First-principles data

the GaAs/In₀.₂₅Al₀.₀₆₂₅Ga₀.₆₈₇₅As heterojunction on a (001) In₀.₂₅Al₀.₀₆₂₅Ga₀.₆₈₇₅As substrate was studied in HSE06 with spin–orbit coupling, where its electron barrier from the first layer into the second equals -0.131 eV, its hole barrier from the first layer into the second equals 0.0971 eV, its computed first layer's gap equals 1.02 eV and its computed second layer's gap equals 0.991 eV.